We ran LDA on BeZnGe2P2As2 (space group P1) and found that its energy of mixing from BeGePAs and ZnGePAs in the Cc structure is 7.851 meV/atom and its hole mass (harmonic mean over directions) is 0.176 m_e.